r2SCAN gives polar orthorhombic ZrO$_2$ (space group Pca2_1) with 6.25% of the cations replaced by Al and 3.12% of the anions replaced by H (stress-free, one quasi-random Zr30Al2O62H2 cell, lowest unconstrained path found for polarization reversal in 32 formula units) (remark: not checked against measurements) a ferroelectric switching barrier of 33.2 meV per formula unit.
PBEsol predicts that GeTe (space group R3m) (polar rhombohedral structure, in shear on (01-1-1) along [10-11], other stresses relaxed) (remark: not checked against measurements; the functionals may not fail in the same way; the crystal gives way abruptly) has an engineering shear strain γ$_m$ corresponding to the stress maximum of 1.4 %.
HSE06 gives a triply Ge-backbonded Ge dangling-bond defect with additional F close to where SiO$_2$ meets the (001) face of germanium (1.0 Å into the Ge from interface 2) (remark: one site in one model; shallow levels aren't counted; a lower structure may be missing) a stable defect charge state q from VBM to CBM of Ge of 0.00 e.
transition-state theory on RPBE//r2SCAN+rVV10 gives the reaction SiH2Br2(g) → SiH2Br* + Br* (dissociative adsorption; SiH2Br goes to the Ge rest atom and Br to the Ge adatom) at an adatom and the nearest rest atom (bare Ge and bare Ge) on clean Ge(111)-(2×2) adatom reconstruction (1.66 nm² cell) (remark: r2SCAN+rVV10 missed its lab check on barriers) a log10(rate/s⁻¹) per free site from the gas at 1 Torr, 300 °C of -4.5, a log10(rate/s⁻¹) per free site from the gas at 1 Torr, 400 °C of -3.7 and a log10(rate/s⁻¹) per free site from the gas at 1 Torr, 500 °C of -3.1.
r2SCAN gives a free-standing 0.87 nm thick (111) film of TiSi$_2$ (space group Fddd) (with a the shortest axis and c the longest, 14 atomic layers, both faces Si-terminated and cut 0.28 Å above the next Si layer, with 4.4 O atoms/nm² adsorbed in an ordered layer on the top face, 300 K, current along [1-10], by projection on atomic spheres) (remark: partly reconstructed from the ideal cut) a relative contribution of atomic layer 6 from the top (silicon) to the ballistic conductance of 2.2 %, a relative contribution of atomic layer 7 from the top (silicon) to the ballistic conductance of 1.7 %, a relative contribution of atomic layer 8 from the top (silicon) to the ballistic conductance of 2.0 %, a relative contribution of atomic layer 9 from the top (silicon) to the ballistic conductance of 2.1 %, a relative contribution of atomic layer 10 from the top (titanium) to the ballistic conductance of 17.6 % and a relative contribution of atomic layer 11 from the top (titanium) to the ballistic conductance of 19.3 %.
HSE06 on r2SCAN geometries gives an O atom (neighbours In at 2.08 Å (which has 5 O), In at 2.19 Å (5 O), In at 2.22 Å (4 O), In at 2.43 Å (5 O); 3.19 Å from the defect) at an O vacancy (charge +1; the missing O was bonded to 2 In and 1 Ga; nearest metals In at 1.8 Å, In at 2.2 Å, Ga at 2.8 Å, In at 3.2 Å and In at 3.5 Å) in a-InGaZnO (In:Ga:Zn = 10:1:1) (remark: a learned potential made the glass; it may ionize in a larger cell; this form is never the stable one in HSE06) a s contribution to the local spin moment in the PAW sphere of 0.007 electrons and a n$_p$↑ − n$_p$↓ within the atomic PAW sphere of 0.077 electrons.
r2SCAN ΔSCF gives the aluminum–carbon complex (Al$_{Zr}$–C$_{O}$) in monoclinic ZrO$_2$ (charge +3, on the O site with 3 Zr at 2.05 to 2.16 Å, atom: C with 2 O at 1.27 to 1.32 Å and 1 Al at 1.94 Å, part of the defect) (remark: such values missed their lab check; less sure, as charge may have moved towards the hole) a ΔE$_B$(C 1s) relative to C_i (q = +4) of -3.46 eV and a core-hole screening contribution to the C 1s binding-energy shift with respect to the carbon interstitial with charge +4 of -0.15 eV.
r2SCAN gives indium hopping between interstitial positions in TiC (space group Fm$\bar{3}$m) (remark: not checked against measurements) a migration barrier in all three dimensions of 4.43 eV, a transition-state solution energy of In, highest saddle, vs. elemental bulk In of 13.64 eV, an energy of the true interstitial relative to the lowest-energy configuration, in which it occupies a host site of 3.12 eV and a diffusion barrier between interstitial sites, excluding paths that rest on a host atom's site of 1.32 eV.
B3LYP-D4/C-PCM with 12 explicit outer waters predicts that [Au(NO$_3$)(OH)(H$_2$O)$_2$]+ (solvent: water) (square planar, singlet, ligand bound by 1 O; ligand, in any protonation state: nitrate) has an average Au–O bond distance to the ligand of 2.020 Å, a ⟨r(Au–O$_{OH}$)⟩ of 1.965 Å, an average Au–O distance to the coordinated water molecules of 2.016 Å, a number of solute–outer water hydrogen bonds with the solute as donor of 4 and a number of H-bonds accepted from outer-shell waters of 2.
HSE06-D3(BJ)//r2SCAN+rVV10 with a CCSD(T) cluster correction gives the etch step (*O)3Si(OH) + HF(g) + H2O(g) → (*O)3SiF + H2O(g) + H2O(g) (HF replacing OH, with H2O as the proton's relay) on a-SiO$_2$ slab with a trimethylsilyloxy surface density of 2.1/nm² and a surface OH density of 2.1/nm² (at the Si that starts bonded to O at 1.60, O at 1.61, O at 1.62 and O at 1.65 Å, whose 1.62 Å bond breaks, 1.45 nm² cell) (remark: not checked against measurements; one patch of a glass that a learned potential made; one site of one small amorphous model) a pre-reaction coadsorption energy of the two molecules (negative values indicate binding) of -1.00 eV, a ΔE (separated reactants → separated products) of -0.01 eV, a final-state energy relative to the separated reactants (products still adsorbed) of -1.06 eV and an energy to remove the two co-adsorbed product molecules to the gas phase of 1.05 eV.
DD-RSH-CAM gives fluorine replacing antimony (F$_{Sb}$) in ordered AlSb$_{0.5}$As$_{0.5}$ (space group P$\bar{4}$m2) (an ordered alloy) a nearest-neighbour distance d$_{NN}$ of F (neighbour: Al), charge +2 of 1.86 Å, a F off-site displacement, q = +2 of 1.21 Å, a nearest-neighbour distance d$_{NN}$ of F (neighbour: Al), charge 0 of 1.87 Å and a F off-site displacement, q = 0 of 1.44 Å.
PBEsol on HSE06 geometries gives the fluorine–nitrogen complex (F$_{O}$–N$_{O}$) in Si$_2$N$_2$O (space group Cmc2$_1$) (charge +1, spin 1/2, about Cs symmetry, nucleus: N with 2 Si at 1.70 Å, part of the defect and with the most spin) an a$_{iso}$(¹⁴N) of 19.0 MHz, an axial part b of the ¹⁴N hyperfine interaction (A∥ = a$_{iso}$ + 2b) of 32.3 MHz, a C$_Q$(¹⁴N) of 4.47 MHz and a Voronoi atomic spin population ρ of 0.707 electrons.